1. MgLaY (space group I4mm), Cd substituting for Mg, 1 in 9: PBEsol substitution energy -0.48 eV